First-principles data

[DFT (r2SCAN)] Bi_Ni substitutional defect in amorphous Ni₅₀Ta₅₀, mean over sites (remark: not checked against measurements; a learned potential made the glass; only 2 sites gave a value; sites were chosen for an easy hop of the host's atom): binding energy to a neighboring Ni vacancy (positive = attractive) = 0.67 eV